First-principles data

We ran HSE06 on half-Heusler TiPtGe (+1% uniaxial strain along [111]) and found that its calculated band gap E_g is 1.60 eV.

When NbMoSe2Te2 (P3m1) is calculated with optB88-vdW, the formation enthalpy is -0.53 eV/atom.

When Zr2V3Al (R-3m) is calculated with r2SCAN, the N(E) within ~0.2 eV of E_F is 1.666 states/eV per atom, the Drude ħω_p (ab-plane component) is 3.939 eV, the bulk resistivity × MFP, directional mean is 8.341 10⁻¹⁶ Ω m² and the ρ_0λ within the basal plane is 8.000 10⁻¹⁶ Ω m².

We ran LDA on Au2TlBiCl6 (R-3, no. 148) (remark: doubtful) and found that its directionally averaged hole effective mass (harmonic mean) is 1.771 m₀.

We ran LC-ωPBE on Sn3STe2 (Cm, no. 8) and found that its calculated band gap E_g is 3.65 eV.

When ThCr2Si2-type BaRh2As2 is calculated with LDA, the N(E) within ~0.2 eV of E_F is 0.711 states/eV per atom.

We ran r2SCAN on Ba4Pt2ZnCuSb4 (Imm2, no. 44) (-3% uniaxial strain along [001], other dimensions held) and found that its mean nearest-neighbor separation is 2.874 Å, its minimum first-shell distance around Sb is 2.580 Å and its d_max from Sb to its first coordination shell is 2.682 Å.

When Mg2CoPtSb2 (P-4m2, no. 115) is calculated with r²SCAN-L, the N(E) within ~0.4 eV of E_F is 0.636 states/eV per atom.

We ran HSE06 on AlGe2Sb (I-42d) (+0.8% biaxial strain in the (001) plane) and found that its calculated band gap E_g is 0.70 eV.

We ran PET-MAD-S 1.6 (machine-learned potential) on PtGeSe (Pca2_1, no. 29) and found that its lattice thermal conductivity at 300 K, averaged over x, y and z is 15.18 W/m·K and its orientation-averaged phonon thermal conductivity at 300 K for isotopically pure material is 15.60 W/m·K.

We ran DD-RSH-CAM on GaCl2I (C2/m, no. 12) and found that its calculated minimum direct band gap is 6.042 eV.

We ran PBEsol on TlIn3H4S4 (P1, no. 1) (remark: doubtful: it includes the strain energy of another functional's geometry) and found that its formation enthalpy is -0.28 eV/atom.

When W3S2Se4 (P3m1, no. 156) is calculated with revTPSS (remark: doubtful), the N(E) within ~0.2 eV of E_F is 0.365 states/eV per atom.

When MgSn2 (P-62m, no. 189) is calculated with PBEsol, the direction-averaged Drude plasma frequency is 7.681 eV, the Drude ħω_p (ab-plane component) is 7.713 eV, the bare c-axis plasma frequency ω_p,c is 7.616 eV, the bulk resistivity × MFP, directional mean is 8.994 10⁻¹⁶ Ω m², the ρ_0λ within the basal plane is 9.195 10⁻¹⁶ Ω m² and the (ρλ)_c is 8.615 10⁻¹⁶ Ω m².

We ran PBEsol on Zr3IrZnNiAl3 (P-6, no. 174) and found that its intrinsic resistivity at 300 K is 57.8 μΩ-cm.

We ran PBEsol on Li2CdZnP2 (R3m, no. 160) and found that its V/N is 16.8 A^3/atom.